Simulation summary

| formula | system | theory | number of arsenic vacancies remaining | number of gallium vacancies remaining | number of indium vacancies remaining | total number of atoms left in interstitial, off-lattice or antisite positions | N_repl (same-species replacements) | final displacement of the primary knock-on atom [Å] |
|---|---|---|---|---|---|---|---|---|
| ordered In0.5Ga0.5As | Ga PKA, CuAu-ordered zinc blende structure, bonded to 4 As, 144-atom cell at 0 K, kicked along [0.32 -1 -0.62], 23° from pointing at a bonded neighbour, on a line that passes 1.0 Å from the As atom 2.3 Å ahead, one trajectory after a recoil of 24.8 eV | r2SCAN molecular dynamics | 0.00 | 0.00 | 1 | 3 | 0.00 | 0.3 |